Calculated properties

Sr3IrO6 in P21/c, (11-1) surface by r²SCAN -> surface energy γ 1.09 J/m2
(100)-oriented O13 Si4 V2 surface in P1, no. 1 by r²SCAN (remark: may be polar) -> surface energy γ 1.20 J/m2
(110)-oriented ordered In0.5Al0.5Bi surface in I-42d, no. 122 by r2SCAN+rVV10 -> surface energy γ 0.50 J/m2
TlTe2 in I4/mcm, (110) surface by r²SCAN -> surface energy γ 0.13 J/m2
Ba-Sn-Bi compound BaSn2Bi in R-3m, no. 166, (0001)-oriented surface by r2SCAN+rVV10 -> surface energy γ 0.50 J/m2
hafnium vanadium silicide Hf2V2Si3 in P21/c, no. 14, (320)-oriented surface by r²SCAN -> surface energy γ 2.37 J/m2
Fe4AlB4 in Immm, (010) surface by r²SCAN -> surface energy γ 2.28 J/m2
Ti5Re3OsPd in P4/mmm, (101) surface by r²SCAN -> surface energy γ 2.95 J/m2
(010)-oriented Br8 Cl4 Si1 Zr6 surface in P-1, no. 2 by r²SCAN -> surface energy γ 0.10 J/m2
Ba-Pt-Bi compound Ba8Pt3Bi3 in R3, no. 146, (11-20)-oriented surface by r2SCAN+rVV10 -> surface energy γ 0.60 J/m2
Ca3Mg5F16 in P21/c, (511) surface by r2SCAN+rVV10 -> surface energy γ 0.82 J/m2
TaTe2 (tantalum ditelluride) in P-62c, no. 190, (0001)-oriented surface by r2SCAN+rVV10 -> surface energy γ 0.15 J/m2
(0001)-oriented B1 H1 S1 surface in R3m, no. 160 by r2SCAN+rVV10 -> surface energy γ 0.10 J/m2
NaLaTi2O6 in R3, (10-11) surface by r²SCAN -> surface energy γ 1.33 J/m2
magnesium tungsten oxide MgW6O12 in R-3, no. 148, (3-1-21)-oriented surface by r²SCAN -> surface energy γ 1.67 J/m2
monoclinic CoSb2 in P21/c, (11-1) surface, no spin by r²SCAN -> surface energy γ 1.12 J/m2
(30-4)-oriented ordered Ga0.2Al0.8N surface in P21, no. 4 by r2SCAN+rVV10 -> surface energy γ 2.62 J/m2
Y-Os-Pt-Al compound Y2OsPtAl2 in Pmc21, no. 26, (001)-oriented surface by r²SCAN -> surface energy γ 1.50 J/m2
(310)-oriented N2 O3 Si3 surface in Ima2, no. 46 by r²SCAN (remark: may be polar) -> surface energy γ 2.65 J/m2
iridium silicide Ir5Si4 in P-3m1, no. 164, (0001)-oriented surface by r²SCAN -> surface energy γ 1.17 J/m2
(102)-oriented Os1 Rh1 S2 Sb1 Te1 surface in P21, no. 4 by r2SCAN+rVV10 -> surface energy γ 1.45 J/m2
yttrium copper selenide YCuSe2 in Pnma, no. 62, (100)-oriented surface by r²SCAN -> surface energy γ 0.48 J/m2
MgIr2S4 in Fd-3m, (111) surface by r²SCAN -> surface energy γ 1.30 J/m2
lithium strontium tantalum oxide LiSr2TaO5 in Imma, no. 74, (011)-oriented surface by r²SCAN -> surface energy γ 1.04 J/m2